Computed values

When SrTiTeO6 (P-31c) is calculated with r2SCAN, the high-frequency dielectric constant ε_∞ is 3.74, the ionic contribution to the dielectric constant is 8.92, the RI is 1.93, the birefringence δ is 0.304, the reflectivity below the band gap is 0.101 and the electronic polarizability is 14.3 Å³ per formula unit.
When GaP is calculated with r2SCAN, the specific heat (300 K) is 0.433 J/(g K).
When CrSi (P213) is calculated with r2SCAN, the Cr–Si nearest-neighbor distance is 2.34 Å.
When Ba2ZrOSe3 (Immm) is calculated with r²SCAN and r²SCAN+rVV10 (remark: has imaginary modes), the high-frequency dielectric constant ε_∞ is 6.26, the RI is 2.50, the birefringence δ is 0.237, the reflectivity below the band gap is 0.184, the electronic polarizability is 28.3 Å³ per formula unit and the frequency of the highest polar LO mode is 487 1/cm.
When Sr4HfZr3O12 (P-1) is calculated with r2SCAN, the upper limit of the phonon spectrum is 794 1/cm, the average phonon frequency ⟨ω⟩ is 300 1/cm, the Debye temperature from the mean lattice vibrational frequency is 575 K, the largest gap in the phonon spectrum is 143 1/cm, the ZPE is 55.8 meV/atom and the constant-volume specific heat (Cv, 298 K) is 0.411 J/(g K).
When IOF3 (P212121) is calculated with r²SCAN and r²SCAN+rVV10, the highest linear electro-optical (Pockels) coefficient is 2.43 pm/V, the (n³r)_max is 12.3 pm/V and the largest n³r divided by the dielectric constant along the field is 2.09 pm/V.
When electrons in Yb4Mg3H14 (P-62m) is calculated with HSE06 + SOC, the maximum power factor per unit relaxation time (PF/τ) at room temperature is 17 ×10¹⁰ W/(m K² s), the maximum power factor per unit relaxation time (PF/τ) at 600 K is 35 ×10¹⁰ W/(m K² s) and the maximum power factor per unit relaxation time (PF/τ) at 900 K is 51 ×10¹⁰ W/(m K² s).
We ran r²SCAN + SOC on holes in ZnVO3F (P21/m) and found that its absolute Seebeck coefficient S(T = 300 K) at doping level N = 1e+18 cm⁻³ is 794 μV/K, its absolute Seebeck coefficient S(T = 300 K) at doping level N = 1e+19 cm⁻³ is 595 μV/K, its absolute Seebeck coefficient S(T = 300 K) at doping level N = 1e+20 cm⁻³ is 397 μV/K and its absolute Seebeck coefficient S(T = 300 K) at doping level N = 1e+21 cm⁻³ is 204 μV/K.
We ran r²SCAN + SOC on electrons in PtSnTe (Pca21) (remark: The undoped crystal's own electrons and holes change the coefficient by 10 μV/K or more up to 10¹⁹ per cm³ at 300 K, up to 10²⁰ at 600 K and up to 10²⁰ at 900 K, and the second set's often at heavier doping and lower temperature too. Those values, of which some even have their sign reversed, hang on the gap, and on giving electrons and holes the same relaxation time. r2SCAN usually makes a gap too narrow. HSE06 gives these bands a gap of 0.17 eV) and found that its absolute Seebeck coefficient S(T = 300 K) at doping level N = 1e+18 cm⁻³ is 81 μV/K, its absolute Seebeck coefficient S(T = 300 K) at doping level N = 1e+19 cm⁻³ is -95 μV/K, its absolute Seebeck coefficient S(T = 300 K) at doping level N = 1e+20 cm⁻³ is -83 μV/K and its absolute Seebeck coefficient S(T = 300 K) at doping level N = 1e+21 cm⁻³ is -34 μV/K.
We ran HSE06 + SOC on holes in BaZn(BO3)F (P-6) and found that its absolute Seebeck coefficient S(T = 300 K) at doping level N = 1e+18 cm⁻³ is 672 μV/K, its absolute Seebeck coefficient S(T = 300 K) at doping level N = 1e+19 cm⁻³ is 474 μV/K, its absolute Seebeck coefficient S(T = 300 K) at doping level N = 1e+20 cm⁻³ is 283 μV/K and its absolute Seebeck coefficient S(T = 300 K) at doping level N = 1e+21 cm⁻³ is 129 μV/K.
When the Ag 3d5/2 core level of chalcopyrite AgGaSe2 is calculated with HSE06, the E_B measured from E_VBM is 365.11 eV.
We ran r²SCAN+rVV10 and r²SCAN on Cs4Sb2O5 (Cm) and found that its main Raman peak position is 705 1/cm, its percent of the area under the Raman spectrum due to the strongest band is 22, its Raman efficiency of the strongest peak is 95 ×10⁻⁹ per cm per sr, its Raman efficiency (total) is 430 ×10⁻⁹ per cm per sr and its mean optical dielectric constant is 3.22.
When Cu(HSeO3)2 (P21/c) is calculated with r²SCAN+rVV10, the 1D u_rms(Cu) at 298 K is 0.111 Å, the 1D u_rms(H) at 298 K is 0.169 Å, the 1D u_rms(Se) at 298 K is 0.111 Å and the 1D u_rms(O) at 298 K is 0.135 Å.
We ran r2SCAN on Sc3InS6 (R3) and found that its high-frequency dielectric constant ε_∞ is 7.56, its ionic contribution to the dielectric constant is 13.2, its RI is 2.75, its birefringence δ is 0.011, its reflectivity below the band gap is 0.218 and its electronic polarizability is 35.2 Å³ per formula unit.
When Ca2Hf3O8 (C2/m) (300 K) is calculated with r2SCAN, the heat-carrier mean free path (median) is 60 nm, the median velocity of the phonons responsible for heat conduction is 2.8 km s⁻¹ and the τ_median of heat-conducting phonons is 21 ps.
We ran r2SCAN on Cs2PO3F (Pnma) and found that its electron–LO-phonon coupling constant α_e is 4.22, its electron polaron binding energy is 125 meV, its effective mass of the electron polaron is 1.3 m₀, its hole Fröhlich coupling constant is 18.4 and its average LO phonon energy is 28 meV.
We ran r2SCAN on TmNbO4 (C2/c) (600 K) and found that its cutoff frequency for 50% of the phonon heat transport in 100 nm grains is 83 1/cm and its cutoff frequency for 90% of the phonon heat transport in 100 nm grains is 412 1/cm.
When Ni8GeSi7 (P-1) is calculated with r2SCAN, the upper limit of the phonon spectrum is 410 1/cm, the average phonon frequency ⟨ω⟩ is 252 1/cm, the Debye temperature from the mean lattice vibrational frequency is 484 K, the largest gap in the phonon spectrum is 0 1/cm, the ZPE is 47.0 meV/atom and the constant-volume specific heat (Cv, 298 K) is 0.473 J/(g K).
We ran r²SCAN+rVV10 on Sr5Si2P6 (Pbam) and found that its constant-volume specific heat (Cv, 298 K) is 0.433 J/(g K).
When Pb3Ga3Ge2SbO14 (P321) is calculated with r2SCAN, the high-frequency dielectric constant ε_∞ is 4.12, the RI is 2.03, the birefringence δ is 0.013, the reflectivity below the band gap is 0.115, the electronic polarizability is 38.7 Å³ per formula unit and the frequency of the highest polar LO mode is 823 1/cm.
When Ba4SbAsO (I4mm) is calculated with r²SCAN+rVV10 and r²SCAN (remark: signs depend on the cell's orientation), the d15 is 5.8 pC/N, the d31 is -2.6 pC/N and the d33 is 7.9 pC/N.
We ran r2SCAN on CaAl2P2 (P63/mmc) (600 K) and found that its phonon frequency below which 50% of the heat is carried is 116 1/cm and its phonon frequency below which 90% of the heat is carried is 209 1/cm.
When AuScO2 (R-3m) (600 K) is calculated with r2SCAN, the phononic part of the thermal conductivity is 7.6 W/m-K, the κ_L (isotopically pure) is 7.6 W/m-K, the lattice thermal conductivity at a crystallite size of 100 nm is 5.9 W/m-K, the lattice thermal diffusivity α_L is 2.7 mm²/s, the constant-volume heat capacity is 2.82 MJ/(m³ K) and the heat-capacity-weighted anharmonic linewidth-to-frequency ratio in percent is 4.2.
When RhSn2 (Cmce) (at 600 K) is calculated with r2SCAN (remark: metallic, and in good metals electrons carry most of the heat; the lattice part leaves out scattering by electrons, so may be too high), the κ_L along a is 1.8 W/m-K, the lattice thermal conductivity along the b axis is 2.0 W/m-K and the lattice thermal conductivity along the c axis is 2.0 W/m-K.
We ran r²SCAN + SOC on CuSnSeF (P4/nmm) (remark: The undoped crystal's own electrons and holes change the coefficient by 10 μV/K or more up to 10¹⁸ per cm³ at 600 K and up to 10¹⁹ at 900 K, and the second set's often at heavier doping and lower temperature too. Those values, of which some even have their sign reversed, hang on the gap, and on giving electrons and holes the same relaxation time. r2SCAN usually makes a gap too narrow. HSE06 gives these bands a gap of 1.23 eV) and found that its intrinsic conductivity per unit relaxation time (σ/τ) at T = 600 K is 0.013 ×10¹⁸ per Ω m s and its intrinsic conductivity per unit relaxation time (σ/τ) at T = 900 K is 0.27 ×10¹⁸ per Ω m s.
When C16H8Cl2Cu2N4O2 (P-1) is calculated with HSE06 + SOC (remark: The electrons are so heavy that they may hop rather than move in bands, which the calculation assumes), the intrinsic carrier density at 600 K is 3.8e+17 per cm³ and the intrinsic carrier density at 900 K is 7.8e+18 per cm³.
We ran HSE06 + SOC on electrons in YCuSnSe2S (Cmcm) and found that its absolute Seebeck coefficient S(T = 300 K) at doping level N = 1e+18 cm⁻³ is -627 μV/K, its absolute Seebeck coefficient S(T = 300 K) at doping level N = 1e+19 cm⁻³ is -430 μV/K, its absolute Seebeck coefficient S(T = 300 K) at doping level N = 1e+20 cm⁻³ is -238 μV/K and its absolute Seebeck coefficient S(T = 300 K) at doping level N = 1e+21 cm⁻³ is -72 μV/K.
When Rb2Zn3O4 (C2/c) (300 K) is calculated with r2SCAN, the κ_L along a is 2.1 W/m-K, the lattice thermal conductivity along the b axis is 2.2 W/m-K and the lattice thermal conductivity along the c axis is 3.0 W/m-K.
We ran r2SCAN on Er2(SeO3)3 (P-1) (300 K) and found that its cutoff frequency for 50% of the phonon heat transport in 100 nm grains is 42 1/cm and its cutoff frequency for 90% of the phonon heat transport in 100 nm grains is 140 1/cm.
We ran r2SCAN on half-Heusler DyNiSb and found that its strongest IR peak position is 174 1/cm, its highest infrared intensity among the vibrational modes is 331 km/mol, its infrared intensity sum is 335 km/mol and its frequency of the highest polar LO mode is 189 1/cm.
When holes in SrSi6N8 (Imm2) is calculated with HSE06 + SOC, the absolute Seebeck coefficient S(T = 300 K) at doping level N = 1e+18 cm⁻³ is 674 μV/K, the absolute Seebeck coefficient S(T = 300 K) at doping level N = 1e+19 cm⁻³ is 476 μV/K, the absolute Seebeck coefficient S(T = 300 K) at doping level N = 1e+20 cm⁻³ is 285 μV/K and the absolute Seebeck coefficient S(T = 300 K) at doping level N = 1e+21 cm⁻³ is 124 μV/K.
When CrWO3 (P21/c) (300 K) is calculated with r²SCAN+U, the heat-carrier mean free path (median) is 61 nm, the median velocity of the phonons responsible for heat conduction is 3.0 km s⁻¹ and the τ_median of heat-conducting phonons is 17 ps.